Simulation summary

DFT-LDA predicts that YOBr (R-3m) has an electron effective mass of 1.24 m_e.

GGA-PBEsol predicts that AlVO4 (Cmcm) has an electron effective mass of 2.25 m_e.

GGA-PBEsol gives Mg2Sc3GaO8 (R-3m) an electron effective mass of 0.39 m_e.

PBEsol+D3(BJ) predicts that a 2D slab of Sb2SeS2 (-1.5% in-plane biaxial strain) has an electron effective mass of 0.21 m_e.

r²SCAN gives BaOsF6 (R-3m) (remark: doubtful) an electron effective mass of 7.13 m_e.

GGA-PBEsol gives Cs2K3AuO2Te (P-4m2) (remark: doubtful) an electron effective mass of 0.56 m_e.

GGA-PBEsol gives Ba3AsClBr2 (P4/mmm) an electron effective mass of 0.36 m_e.

vdW-DF gives SrMoO4 (C2/c) (using the HgMoO4 cell parameters) an electron effective mass of 1.62 m_e.

r2SCAN+D3(BJ) predicts that C10H8N2S2 (P21/c) (3 GPa) has an electron effective mass of 1.13 m_e.

mBJ predicts that C5H5FIN (P21/m) (4.5 GPa) has an electron effective mass of 1.23 m_e.

rVV10 predicts that C9H8ClNO3 (P-1) (3 GPa) has an electron effective mass of 2.26 m_e.

DFT-LDA predicts that wurtzite CdTe has an electron effective mass of 0.06 m_e. In the lab, CdTe (F-43m) shows an electron mass of 0.1 m_e (298 K).

r2SCAN+D3(BJ)-ATM predicts that C5H6N2S5 (P-1) has an electron effective mass of 1.29 m_e.

GGA-PBEsol predicts that PbMoO4 (I41/a) (16 GPa) has an electron effective mass of 0.84 m_e.

rev-vdW-DF2 gives ZnAs2F12 (P-1) (4.5 GPa) an electron effective mass of 0.73 m_e.

N12 gives ZrTiPd2Si2 (P-4m2) (remark: doubtful) an electron effective mass of 0.74 m_e.